Computed values

crystal; space group; case; theory; calculated band-gap energy [eV]
rhombohedral Br6GeZn; R3; 2D slab, 3L; HSE06@PBE; 2.39